[PBEsol+DMFT] intermetallic WPd3 (I4/mmm), at 5 GPa: largest lasting moment of a d shell in the paramagnet = 0.023 μB, largest instantaneous moment of a d shell = 0.794 μB, mass enhancement of the quasiparticles = 1.016
[PBEsol+DMFT] manganese silicide Mn3Si (P63/mmc), on the lattice of Mn3Ge: largest lasting moment of a d shell in the paramagnet = 1.506 μB, largest instantaneous moment of a d shell = 2.416 μB, mass enhancement of the quasiparticles = 3.405
[PBEsol+DMFT] Hf3NbCN3 (P4/mmm): largest lasting moment of a d shell in the paramagnet = 0.069 μB, largest instantaneous moment of a d shell = 1.640 μB, mass enhancement of the quasiparticles = 1.030
[PBEsol+DMFT] TiSi2C3 (P63mc): largest lasting moment of a d shell in the paramagnet = 0.055 μB, largest instantaneous moment of a d shell = 1.464 μB
[PBEsol+DMFT] L12 Ni3Al: largest lasting moment of a d shell in the paramagnet = 0.150 μB, largest instantaneous moment of a d shell = 0.999 μB, mass enhancement of the quasiparticles = 1.655
[PBEsol+DMFT] Hf5Ni (P4/mmm), on the lattice of Hf5Pd: largest lasting moment of a d shell in the paramagnet = 0.116 μB, largest instantaneous moment of a d shell = 1.038 μB, mass enhancement of the quasiparticles = 1.069
[PBEsol+DMFT] cesium lithium manganese telluride CsLiMnTe2 (I-4m2) (remark: not the ground state): largest lasting moment of a d shell in the paramagnet = 4.814 μB, largest instantaneous moment of a d shell = 4.833 μB
[PBEsol+DMFT] Ta3WCo2 (Fmm2), +0.75% biaxial strain in the (001) plane: largest lasting moment of a d shell in the paramagnet = 0.100 μB, largest instantaneous moment of a d shell = 1.441 μB, mass enhancement of the quasiparticles = 1.075
[PBEsol+DMFT] V4ZnC2P (P-6m2), on the lattice of V4AlC2P: largest lasting moment of a d shell in the paramagnet = 0.145 μB, largest instantaneous moment of a d shell = 1.803 μB, mass enhancement of the quasiparticles = 1.210
[PBEsol+DMFT] NbIrAl2 (P4/mmm): largest lasting moment of a d shell in the paramagnet = 0.078 μB, largest instantaneous moment of a d shell = 1.707 μB, mass enhancement of the quasiparticles = 1.073
[PBEsol+DMFT] B2 RhAl (Pm-3m), -2% biaxial strain in the (110) plane: largest lasting moment of a d shell in the paramagnet = 0.020 μB, largest instantaneous moment of a d shell = 1.113 μB, mass enhancement of the quasiparticles = 1.068
[PBEsol+DMFT] L12 FePt3 (Pm-3m) (remark: not the ground state): largest lasting moment of a d shell in the paramagnet = 2.923 μB, largest instantaneous moment of a d shell = 3.060 μB
[PBEsol+DMFT] rhodium zinc boride Rh2ZnB2 (I4/mmm): largest lasting moment of a d shell in the paramagnet = 0.043 μB, largest instantaneous moment of a d shell = 1.194 μB, mass enhancement of the quasiparticles = 1.077
[PBEsol+DMFT] zirconium tungsten cobalt silicide ZrWCoSi2 (F222): largest lasting moment of a d shell in the paramagnet = 0.615 μB, largest instantaneous moment of a d shell = 1.521 μB, mass enhancement of the quasiparticles = 1.523
[PBEsol+DMFT] titanium zinc oxide Ti3ZnO (P63/mmc): largest lasting moment of a d shell in the paramagnet = 0.234 μB, largest instantaneous moment of a d shell = 1.651 μB, mass enhancement of the quasiparticles = 1.333
[PBEsol+DMFT] BaRh2Cd (R-3m): largest lasting moment of a d shell in the paramagnet = 0.119 μB, largest instantaneous moment of a d shell = 1.092 μB, mass enhancement of the quasiparticles = 1.264
[PBEsol+DMFT] L12 Pt3Pd, on the lattice of Pt3Ag: largest lasting moment of a d shell in the paramagnet = 0.115 μB, largest instantaneous moment of a d shell = 0.795 μB, mass enhancement of the quasiparticles = 1.059
[PBEsol+DMFT] intermetallic IrNiCu4 (P4/mmm): largest lasting moment of a d shell in the paramagnet = 0.219 μB, largest instantaneous moment of a d shell = 0.998 μB, mass enhancement of the quasiparticles = 1.237
[PBEsol+DMFT] scandium cobalt iridium boride ScCoIr2B2 (Cccm): largest lasting moment of a d shell in the paramagnet = 0.199 μB, largest instantaneous moment of a d shell = 1.425 μB, mass enhancement of the quasiparticles = 1.211
[PBEsol+DMFT] Ni4GeSi (P4/mmm): largest lasting moment of a d shell in the paramagnet = 0.027 μB, largest instantaneous moment of a d shell = 0.983 μB, mass enhancement of the quasiparticles = 1.211
[PBEsol+DMFT] B2 FeAl: largest lasting moment of a d shell in the paramagnet = 0.579 μB, largest instantaneous moment of a d shell = 1.726 μB, mass enhancement of the quasiparticles = 1.733
[PBEsol+DMFT] intermetallic Mg2Co3In (Cmmm): largest lasting moment of a d shell in the paramagnet = 0.413 μB, largest instantaneous moment of a d shell = 1.386 μB, mass enhancement of the quasiparticles = 1.871
[PBEsol+DMFT] manganese nitride Mn2N (Pnnm): largest lasting moment of a d shell in the paramagnet = 2.647 μB, largest instantaneous moment of a d shell = 3.115 μB
[PBEsol+DMFT] vanadium sulfide VS2 (R3m), -3.6% uniaxial strain along [1-100], other dimensions held: largest lasting moment of a d shell in the paramagnet = 0.413 μB, largest instantaneous moment of a d shell = 1.796 μB, mass enhancement of the quasiparticles = 1.414
[PBEsol+DMFT] sodium chromium titanium sulfide NaCrTiS4 (Cm), at 10 GPa: largest lasting moment of a d shell in the paramagnet = 2.928 μB, largest instantaneous moment of a d shell = 3.183 μB
[PBEsol+DMFT] intermetallic PtPd (P63/mmc): largest lasting moment of a d shell in the paramagnet = 0.101 μB, largest instantaneous moment of a d shell = 0.741 μB, mass enhancement of the quasiparticles = 1.089
[PBEsol+DMFT] intermetallic Ta3Mo (P4/nmm): largest lasting moment of a d shell in the paramagnet = 0.109 μB, largest instantaneous moment of a d shell = 1.716 μB, mass enhancement of the quasiparticles = 1.029
[PBEsol+DMFT] intermetallic TiAl3 (Pmmm): largest lasting moment of a d shell in the paramagnet = 0.165 μB, largest instantaneous moment of a d shell = 1.660 μB, mass enhancement of the quasiparticles = 1.136
[PBEsol+DMFT] intermetallic Fe5Ga (Cmmm), -0.8% biaxial strain in the (001) plane: largest lasting moment of a d shell in the paramagnet = 2.206 μB, largest instantaneous moment of a d shell = 2.552 μB
[PBEsol+DMFT] manganese cobalt germanide Mn2CoGe (F-43m), +1.5% uniaxial strain along [001]: largest lasting moment of a d shell in the paramagnet = 3.320 μB, largest instantaneous moment of a d shell = 3.525 μB
[PBEsol+DMFT] scandium titanium nitride ScTi3N4 (Pm-3m): largest lasting moment of a d shell in the paramagnet = 0.095 μB, largest instantaneous moment of a d shell = 1.415 μB, mass enhancement of the quasiparticles = 1.169
[PBEsol+DMFT] intermetallic NbTi3 (I4/mmm): largest lasting moment of a d shell in the paramagnet = 0.264 μB, largest instantaneous moment of a d shell = 1.780 μB, mass enhancement of the quasiparticles = 1.238